First-principles data

compound  space group  system  experimental value  method  calculated band gap [eV]
B4 magnesia  -  biaxially strained by +3% in the (112̄0) plane, cell otherwise fixed  unstrained MgO (magnesia, Fm-3m): band gap 7.8 eV  HSE06  4.81
Cs6AuCuO2  P-6m2  -  -  r2SCAN0  3.33